Relaxed structures from a DFT study of interstitial Na at the threading mixed (a+c) dislocation in AlN (P63mc)

They can include metastable forms and reference structures, such as a clean host or a free molecule. Learned potentials proposed many of the starting structures, and made any amorphous part.

The defect in the dipole's cell (Al336N336Na, charge +1), relaxed in r2SCAN:
673
Lattice="18.421 -18.8895 1.8583 18.7425 18.8895 -2.6399 0 0 9.9566" pbc="T T T"
N 14.627 14.57 -1.972
N 16.616 11.867 -1.553
N 22.886 11.662 -1.527
N 19.795 11.751 -1.444
Al 27.521 7.203 -1.289
Al 13.453 9.948 -1.282
N 21.584 14.393 -1.271
N 18.482 14.513 -1.251
Al 25.947 9.836 -1.209
Al 14.944 12.831 -1.193
Al 15.101 7.229 -1.071
Al 26.102 4.542 -0.972
Al 24.452 7.195 -1.032
Al 22.875 9.873 -0.981
Al 16.605 9.996 -1.026
Al 24.464 12.515 -0.989
Al 31.018 1.997 -0.87
Al 21.366 7.219 -0.912
Al 18.245 7.253 -0.925
Al 19.767 9.932 -0.918
N 20.43 17.151 -0.946
N 17.37 17.352 -0.889
Al 27.886 1.909 -0.804
Al 16.828 4.539 -0.834
Al 19.953 4.541 -0.787
Al 23.044 4.523 -0.83
Al 21.4 12.584 -0.818
Al 18.254 12.667 -0.831
Al 24.821 1.836 -0.675
Al 34.52 1.148 -0.65
Al 18.663 1.841 -0.599
Al 21.744 1.833 -0.616
Al 20.153 15.335 -0.558
Al 29.637 -0.7 -0.506
Al 26.61 -0.843 -0.433
Al 17.269 15.609 -0.433
Al 19.002 18.125 -0.216
Al 28.445 -3.53 -0.147
Al 9.446 0.465 -0.077
N 7.102 4.408 -0.026
N 31.975 4.697 -0.008
Al 6.567 0.786 0.064
Al 3.516 0.887 0.087
Al 30.221 -6.197 0.241
N 8.823 7.067 0.245
Al 13.165 -3.674 0.267
N 10.365 9.842 0.319
Al 5.448 3.542 0.397
N 10.375 4.262 0.441
Al 8.63 3.432 0.587
N 29.116 4.567 0.606
N 11.962 7.11 0.575
N 27.487 7.206 0.595
N 13.502 9.982 0.639
N 8.722 -4.678 0.676
Al 7.19 6.194 0.675
N 25.916 9.858 0.677
N 7.174 -7.295 0.841
Al 11.76 -6.373 0.773
N 15.119 7.22 0.843
N 15.13 12.876 0.798
N 13.675 4.418 0.919
N 26.087 4.54 0.911
N 24.438 7.198 0.857
N 22.859 9.888 0.912
N 16.641 9.989 0.878
N 24.421 12.553 0.899
Al 10.274 -3.881 1.048
Al 10.363 6.115 0.985
N 18.262 7.243 0.979
N 21.371 7.215 0.985
N 19.775 9.934 0.982
Al 10.259 -9.029 1.072
N 32.775 -0.911 1.101
N 27.859 1.929 1.085
N 31.157 1.86 1.109
N 16.848 4.518 1.074
N 19.971 4.527 1.114
N 23.053 4.512 1.065
Al 29.061 6.36 1.083
Al 11.927 8.968 1.082
Al 27.485 8.98 1.133
N 21.379 12.613 1.079
N 18.289 12.686 1.071
N 5.836 -4.583 1.194
N 24.835 1.819 1.223
Al 30.681 3.763 1.162
Al 13.51 11.849 1.164
Al 8.743 -6.424 1.257
N 34.531 1.36 1.264
N 12.496 1.616 1.31
N 15.595 1.777 1.292
N 18.684 1.821 1.303
N 21.766 1.817 1.283
N 20.083 15.364 1.331
N 29.607 -0.573 1.356
Al 13.556 6.268 1.352
Al 26.001 6.329 1.393
Al 24.414 8.976 1.416
Al 15.062 9.056 1.364
N 17.055 15.471 1.367
N 7.804 -1.973 1.513
N 20.494 -0.888 1.51
N 23.572 -0.893 1.482
N 26.649 -0.862 1.465
Al 12.159 3.447 1.507
Al 27.652 3.721 1.492
Al 16.708 6.34 1.55
Al 18.203 9.051 1.531
Al 16.664 11.798 1.478
Na 32.303 -3.045 1.589
N 4.752 -1.828 1.623
N 11.306 -1.338 1.634
N 14.333 -0.986 1.636
N 17.415 -0.9 1.559
Al 19.832 6.335 1.615
Al 22.932 6.311 1.565
Al 21.325 9.004 1.552
Al 19.82 11.71 1.631
Al 22.912 11.653 1.56
N 22.346 -14.375 1.73
N 19.207 -3.592 1.746
N 22.284 -3.602 1.693
N 25.375 -3.594 1.704
Al 34.386 -0.479 1.731
Al 15.317 3.599 1.684
Al 21.542 3.626 1.746
Al 24.618 3.63 1.667
N 18.952 18.128 1.67
N 19.255 -14.292 1.795
Al 7.399 -3.754 1.758
N 28.537 -3.541 1.788
N 9.417 0.494 1.785
Al 18.443 3.636 1.751
Al 21.586 14.368 1.818
Al 15.433 14.566 1.782
N 20.951 -11.663 1.902
N 24.079 -11.741 1.914
N 22.535 -9.012 1.919
N 20.911 -6.297 1.865
N 24.017 -6.323 1.855
N 16.15 -3.617 1.879
Al 31.328 -0.305 1.884
Al 23.334 0.923 1.921
Al 26.409 0.969 1.864
Al 29.388 1.271 1.862
Al 18.543 14.425 1.855
Al 18.853 -17.923 1.983
N 16.238 -14.176 2.027
N 25.664 -9.053 1.989
N 19.432 -8.961 1.991
N 17.825 -6.284 1.988
N 27.142 -6.301 1.959
Al 4.428 -3.637 2.001
N 6.575 0.824 1.952
Al 14.12 0.847 1.997
N 3.532 0.922 1.985
Al 17.181 0.918 1.974
Al 20.257 0.925 1.956
N 17.877 -11.591 2.058
N 13.139 -3.754 2.131
Al 25.146 -1.771 2.139
Al 28.271 -1.669 2.121
Al 33.034 2.165 2.138
Al 20.428 17.112 2.138
N 16.346 -8.952 2.209
N 14.766 -6.328 2.237
N 30.296 -6.215 2.17
Al 18.989 -1.781 2.196
Al 22.062 -1.788 2.152
Al 11.176 0.527 2.168
Al 17.378 17.259 2.193
Al 20.768 -15.27 2.257
Al 23.846 -4.503 2.339
Al 15.927 -1.806 2.286
Al 9.481 -1.465 2.34
Al 6.368 -1.01 2.294
N 5.468 3.578 2.302
Al 17.737 -15.191 2.398
Al 22.484 -12.607 2.438
N 14.802 -11.577 2.412
Al 20.766 -4.489 2.359
Al 26.935 -4.462 2.398
Al 12.886 -1.963 2.408
Al 3.294 -0.897 2.363
Al 19.409 -12.539 2.519
Al 20.979 -9.881 2.531
Al 24.082 -9.939 2.525
Al 19.387 -7.171 2.543
Al 22.467 -7.207 2.468
Al 25.579 -7.228 2.517
Al 17.713 -4.482 2.466
N 8.653 3.444 2.482
N 13.268 -8.967 2.553
Al 8.206 1.603 2.649
N 7.209 6.209 2.582
Al 27.21 -9.991 2.668
Al 17.915 -9.827 2.689
Al 16.336 -7.172 2.746
Al 28.705 -7.228 2.678
N 11.71 -6.345 2.65
Al 14.704 -4.536 2.687
Al 2.07 1.849 2.702
Al 5.135 1.754 2.672
Al 16.392 -12.427 2.791
N 11.745 -11.603 2.838
Al 29.84 -4.541 2.795
N 10.146 -3.666 2.815
N 10.412 6.112 2.906
Al 14.857 -14.765 2.993
Al 14.85 -9.812 2.996
N 10.211 -9.008 2.952
N 30.57 3.726 2.961
Al 7.107 4.37 3.039
N 28.998 6.328 2.967
N 11.958 8.941 2.997
N 27.436 8.956 3.02
Al 13.291 -7.196 3.084
N 8.69 -6.371 3.135
Al 11.701 -4.554 3.15
N 13.542 11.8 3.079
Al 32.038 4.735 3.184
Al 13.316 -12.427 3.251
N 13.587 6.245 3.262
N 25.953 6.296 3.283
Al 8.79 7.052 3.309
N 15.092 9.03 3.275
N 24.378 8.96 3.306
Al 11.791 -9.847 3.392
N 12.139 3.454 3.398
N 27.581 3.661 3.376
N 18.222 9.026 3.436
N 21.313 8.996 3.45
Al 10.325 9.826 3.399
N 16.726 11.734 3.391
Al 10.261 -7.253 3.521
Al 10.405 4.282 3.519
N 16.711 6.318 3.456
N 19.818 6.312 3.517
N 22.897 6.287 3.461
N 19.831 11.718 3.532
N 22.896 11.66 3.45
N 7.297 -3.666 3.623
N 34.397 -0.556 3.589
N 15.299 3.575 3.59
N 21.503 3.595 3.646
N 24.567 3.592 3.563
Al 11.94 7.107 3.634
N 31.386 -0.306 3.7
N 29.372 1.19 3.723
N 18.415 3.608 3.656
Al 29.15 4.583 3.72
Al 27.511 7.211 3.692
Al 13.477 9.934 3.687
N 15.579 14.423 3.729
N 18.571 14.448 3.736
N 21.597 14.391 3.71
Al 8.845 -4.632 3.795
N 32.469 -3.139 3.751
N 23.289 0.884 3.821
N 26.365 0.927 3.765
Al 25.946 9.841 3.77
N 18.874 -17.845 3.89
Al 7.225 -7.274 3.937
N 4.358 -3.59 3.89
N 14.094 0.81 3.891
N 17.148 0.882 3.872
N 20.216 0.89 3.856
Al 15.105 7.215 3.909
Al 24.447 7.199 3.948
Al 15.158 12.599 3.93
N 25.12 -1.809 4.039
N 28.255 -1.73 4.014
N 11.155 0.554 4.042
N 33.041 2.123 4.012
Al 13.65 4.458 3.981
Al 26.09 4.557 4.011
Al 16.652 9.926 3.951
Al 22.878 9.873 3.997
Al 24.467 12.517 3.99
N 20.437 17.131 4.037
N 18.948 -1.817 4.094
N 22.026 -1.821 4.052
Al 32.786 -1.345 4.144
Al 16.828 4.533 4.145
Al 23.04 4.524 4.15
Al 18.257 7.231 4.055
Al 21.369 7.212 4.067
Al 19.782 9.911 4.061
Al 18.298 12.622 4.142
N 17.386 17.223 4.075
N 20.777 -15.232 4.157
N 23.812 -4.53 4.239
N 15.885 -1.848 4.181
N 9.422 -1.362 4.236
N 6.309 -0.954 4.194
Al 31.226 1.547 4.217
Al 27.832 1.976 4.247
Al 19.954 4.535 4.192
Al 21.411 12.581 4.158
N 17.715 -15.104 4.289
N 22.486 -12.585 4.338
Al 5.855 -4.603 4.292
N 20.727 -4.517 4.256
N 26.906 -4.49 4.297
N 12.868 -2.02 4.286
N 3.239 -0.853 4.258
Al 24.807 1.842 4.307
N 19.391 -12.511 4.411
N 20.962 -9.876 4.428
N 24.081 -9.938 4.429
N 19.351 -7.187 4.436
N 22.448 -7.219 4.368
N 25.577 -7.244 4.423
N 17.665 -4.515 4.357
Al 29.662 -0.573 4.422
Al 34.541 1.119 4.412
Al 12.499 1.685 4.381
Al 15.579 1.808 4.368
Al 18.662 1.839 4.38
Al 21.741 1.832 4.363
Al 20.137 15.315 4.424
Al 17.101 15.398 4.381
Al 26.639 -0.831 4.521
N 8.152 1.671 4.538
N 27.223 -10.01 4.58
N 17.877 -9.832 4.578
N 28.713 -7.274 4.581
N 16.286 -7.191 4.633
N 14.637 -4.576 4.569
N 29.901 -4.556 4.582
Al 7.754 -2.044 4.614
Al 17.399 -0.874 4.637
Al 20.473 -0.87 4.588
Al 23.55 -0.873 4.559
N 5.094 1.801 4.569
N 2.027 1.883 4.598
Al 17.426 -16.891 4.655
N 16.335 -12.447 4.675
Al 4.732 -1.859 4.704
Al 11.278 -1.213 4.729
Al 14.321 -0.94 4.712
N 14.725 -14.944 4.751
Al 22.374 -14.4 4.808
Al 19.191 -3.573 4.828
Al 22.255 -3.587 4.772
Al 25.327 -3.579 4.782
Al 18.965 18.059 4.757
Al 19.306 -14.309 4.883
N 14.805 -9.824 4.877
Al 20.901 -6.285 4.944
Al 23.994 -6.312 4.928
Al 28.419 -3.515 4.89
Al 9.448 0.464 4.9
Al 24.073 -11.752 4.986
Al 20.968 -11.669 4.986
Al 22.529 -9.009 4.996
N 13.229 -7.228 4.967
Al 27.117 -6.296 5.01
N 11.611 -4.634 5.017
Al 16.148 -3.588 4.966
Al 6.572 0.785 5.043
N 7.101 4.405 4.952
N 31.983 4.721 5.035
N 13.276 -12.442 5.124
Al 25.641 -9.056 5.056
Al 19.442 -8.955 5.077
Al 17.831 -6.267 5.073
Al 3.529 0.889 5.069
Al 33.486 3.723 5.122
Al 16.326 -14.206 5.226
Al 17.911 -11.598 5.163
Al 30.23 -6.283 5.242
Al 13.164 -3.673 5.245
N 8.817 7.056 5.223
N 11.742 -9.874 5.274
Al 16.375 -8.937 5.301
Al 14.786 -6.301 5.333
N 10.344 9.813 5.311
N 10.201 -7.286 5.401
Al 5.449 3.541 5.376
N 10.373 4.253 5.417
Al 14.853 -11.567 5.504
N 11.956 7.086 5.55
Al 13.308 -8.965 5.65
Al 32.474 -3.397 5.593
Al 8.629 3.428 5.565
N 29.119 4.538 5.606
N 27.492 7.197 5.576
N 13.488 9.908 5.602
N 8.724 -4.672 5.655
Al 7.185 6.189 5.654
N 25.918 9.855 5.657
N 7.176 -7.29 5.819
Al 11.758 -6.368 5.752
N 15.12 7.199 5.823
N 24.446 7.189 5.838
N 15.113 12.569 5.802
N 13.674 4.41 5.898
N 26.111 4.512 5.9
N 16.659 9.93 5.868
N 22.862 9.885 5.892
N 24.419 12.552 5.879
Al 11.798 -11.605 5.954
Al 10.275 -3.873 6.03
N 32.797 -1.51 6.023
N 31.144 1.846 6.047
N 23.06 4.507 6.045
Al 10.357 6.103 5.963
Al 29.068 6.34 6.05
N 18.27 7.227 5.962
N 21.375 7.211 5.966
N 19.777 9.926 5.965
Al 10.254 -9.021 6.052
N 27.931 1.848 6.139
Al 30.684 3.678 6.069
N 16.85 4.51 6.054
N 19.975 4.522 6.095
Al 11.911 8.935 6.058
Al 27.487 8.973 6.111
Al 13.431 11.737 6.145
N 21.373 12.609 6.057
N 18.265 12.65 6.054
Al 8.743 -6.419 6.236
N 5.84 -4.58 6.173
N 24.847 1.81 6.205
N 29.709 -0.799 6.324
N 34.519 1.103 6.283
N 12.496 1.612 6.289
N 15.595 1.774 6.271
N 18.685 1.819 6.282
N 21.77 1.814 6.263
Al 13.553 6.257 6.333
Al 15.056 9.029 6.344
Al 15.381 14.359 6.32
N 20.05 15.35 6.324
N 16.957 15.399 6.272
N 26.646 -0.879 6.424
Al 26.012 6.311 6.371
Al 24.417 8.971 6.394
N 17.393 -16.894 6.545
N 7.804 -1.971 6.493
N 17.414 -0.901 6.537
N 20.493 -0.889 6.488
N 23.57 -0.896 6.459
Al 12.158 3.442 6.487
Al 27.681 3.666 6.491
Al 16.71 6.331 6.529
Al 22.936 6.307 6.545
Al 18.212 9.03 6.519
Al 21.328 9.002 6.532
Al 16.669 11.717 6.502
Al 22.909 11.652 6.538
N 4.754 -1.827 6.603
N 11.303 -1.341 6.613
N 14.331 -0.988 6.614
Al 24.626 3.621 6.646
Al 19.838 6.328 6.597
Al 19.813 11.709 6.609
N 22.347 -14.374 6.709
Al 7.4 -3.751 6.738
N 19.203 -3.593 6.725
N 22.274 -3.605 6.672
N 25.348 -3.606 6.687
Al 34.329 -0.727 6.69
Al 15.317 3.595 6.663
Al 18.445 3.632 6.731
Al 21.547 3.623 6.726
N 18.906 18.096 6.652
N 19.252 -14.292 6.774
N 20.906 -6.301 6.844
N 24.007 -6.328 6.833
N 28.406 -3.548 6.777
N 9.417 0.495 6.762
Al 26.426 0.943 6.84
Al 29.57 1.048 6.768
Al 18.47 14.428 6.787
Al 21.566 14.367 6.791
N 20.944 -11.665 6.883
N 24.075 -11.744 6.892
N 22.53 -9.016 6.898
N 27.126 -6.32 6.927
N 16.148 -3.618 6.857
N 6.575 0.825 6.932
Al 20.258 0.924 6.934
Al 23.339 0.919 6.9
Al 18.885 -17.914 6.982
N 17.856 -11.608 7.049
N 25.656 -9.063 6.965
N 19.425 -8.968 6.972
N 17.824 -6.285 6.966
Al 4.427 -3.637 6.981
Al 31.228 -1.652 6.995
Al 14.12 0.845 6.976
N 3.533 0.917 6.966
Al 17.182 0.916 6.953
Al 32.889 1.854 6.955
N 16.213 -14.218 7.081
N 30.242 -6.362 7.142
N 13.137 -3.755 7.109
Al 22.059 -1.79 7.13
Al 25.138 -1.781 7.114
Al 28.213 -1.714 7.11
Al 11.176 0.526 7.147
N 33.438 3.659 7.053
Al 20.404 17.11 7.106
Al 17.322 17.18 7.147
Al 20.77 -15.268 7.238
N 16.345 -8.951 7.188
N 14.766 -6.329 7.216
N 31.533 -3.617 7.15
Al 18.987 -1.782 7.175
Al 20.759 -4.492 7.339
Al 23.83 -4.509 7.318
Al 15.926 -1.807 7.264
Al 9.477 -1.459 7.318
Al 6.365 -1.009 7.274
Al 3.285 -0.903 7.34
N 5.466 3.577 7.282
Al 17.739 -15.2 7.399
Al 22.48 -12.608 7.418
N 14.798 -11.57 7.383
Al 22.461 -7.212 7.447
Al 17.711 -4.483 7.445
Al 26.904 -4.489 7.386
Al 29.928 -4.537 7.386
Al 12.884 -1.965 7.388
Al 19.398 -12.543 7.501
Al 20.974 -9.885 7.511
Al 24.075 -9.944 7.503
N 13.269 -8.966 7.532
Al 19.382 -7.176 7.522
Al 25.568 -7.239 7.487
N 8.651 3.444 7.46
N 11.71 -6.347 7.629
Al 8.205 1.604 7.629
N 7.208 6.211 7.561
Al 27.196 -10.006 7.65
Al 17.904 -9.841 7.67
Al 28.676 -7.251 7.667
Al 16.334 -7.174 7.726
Al 14.703 -4.537 7.665
Al 2.057 1.832 7.679
Al 5.132 1.753 7.651
Al 16.348 -12.48 7.778
N 11.756 -11.608 7.831
N 10.144 -3.669 7.799
N 10.213 -9.011 7.932
N 10.41 6.111 7.885
N 29.012 6.306 7.936
Al 14.85 -9.818 7.973
N 30.583 3.615 7.987
Al 7.106 4.371 8.018
N 11.946 8.936 7.975
N 27.44 8.947 7.997
Al 13.29 -7.197 8.063
N 8.689 -6.373 8.114
Al 11.7 -4.557 8.13
Al 32.099 4.639 8.079
N 13.436 11.763 8.057
Al 13.338 -12.448 8.241
N 13.584 6.249 8.243
N 25.963 6.284 8.26
Al 8.791 7.057 8.288
N 15.073 9.049 8.256
N 24.377 8.957 8.284
Al 11.794 -9.852 8.371
N 12.139 3.454 8.377
N 27.609 3.626 8.365
N 16.707 6.326 8.434
N 22.897 6.288 8.44
N 21.301 9.007 8.43
N 18.191 9.067 8.423
Al 10.329 9.847 8.369
Al 10.26 -7.256 8.5
N 24.575 3.586 8.54
Al 10.405 4.284 8.5
N 19.81 6.323 8.497
N 7.292 -3.666 8.603
N 34.377 -0.638 8.562
N 15.299 3.577 8.569
N 18.415 3.611 8.634
N 21.505 3.597 8.625
Al 11.936 7.112 8.614
N 26.38 0.9 8.737
N 29.494 1.019 8.662
N 32.691 1.325 8.722
Al 29.155 4.582 8.693
Al 8.841 -4.634 8.773
N 31.207 -1.558 8.848
N 20.218 0.891 8.834
N 23.296 0.883 8.8
N 18.877 -17.898 8.88
Al 7.223 -7.276 8.915
N 4.346 -3.591 8.872
N 14.094 0.81 8.87
N 17.149 0.882 8.851
Al 31.536 -3.45 9.037
N 22.021 -1.823 9.03
N 25.105 -1.816 9.018
N 28.185 -1.757 9.018
N 11.155 0.554 9.021
Al 13.65 4.462 8.959
N 20.772 -15.245 9.137
N 18.946 -1.818 9.073
N 20.726 -4.52 9.235
N 23.815 -4.535 9.221
N 15.885 -1.849 9.159
N 9.419 -1.36 9.214
N 6.303 -0.954 9.174
N 3.223 -0.857 9.237
N 17.716 -15.18 9.274
N 22.482 -12.589 9.317
N 22.443 -7.224 9.347
Al 5.848 -4.603 9.27
N 17.664 -4.518 9.336
N 26.922 -4.512 9.297
N 12.867 -2.021 9.265
Al 32.679 -0.571 9.281
Al 15.579 1.81 9.346
N 19.382 -12.533 9.392
N 20.957 -9.884 9.407
N 24.077 -9.94 9.408
N 19.347 -7.194 9.415
N 25.568 -7.25 9.399
N 30.005 -4.452 9.356
Al 12.499 1.685 9.36
N 14.638 -4.579 9.548
Al 23.542 -0.875 9.538
N 8.149 1.672 9.518
N 5.086 1.8 9.548
Al 17.383 -16.984 9.602
N 27.221 -10 9.563
N 17.869 -9.852 9.558
N 16.284 -7.199 9.613
N 28.706 -7.223 9.583
Al 7.75 -2.043 9.592
Al 17.398 -0.874 9.616
Al 20.47 -0.87 9.567
N 2.007 1.875 9.575
N 16.312 -12.502 9.655
Al 4.722 -1.859 9.68
Al 11.277 -1.213 9.707
Al 14.321 -0.94 9.69
Al 22.368 -14.405 9.786
Al 19.191 -3.575 9.806
Al 22.256 -3.589 9.75
Al 25.333 -3.583 9.759
Al 19.288 -14.337 9.861
N 14.803 -9.847 9.86
N 13.231 -7.235 9.946
Al 20.897 -6.289 9.923
Al 23.988 -6.317 9.907
Al 16.148 -3.589 9.944
Al 24.07 -11.754 9.964
Al 20.959 -11.679 9.962
Al 25.636 -9.058 10.037
Al 22.524 -9.013 9.975
Al 27.092 -6.303 10.002
N 11.613 -4.64 9.996
Al 16.25 -14.309 10.092
N 13.291 -12.502 10.119
Al 17.891 -11.63 10.126
Al 19.435 -8.966 10.053
Al 17.828 -6.271 10.052
N 11.749 -9.89 10.253
Al 16.371 -8.949 10.279
Al 14.785 -6.305 10.312
N 10.203 -7.293 10.379
Al 14.856 -11.596 10.484
Al 13.311 -8.973 10.627
Al 11.81 -11.627 10.919
N 17.359 -16.888 11.494
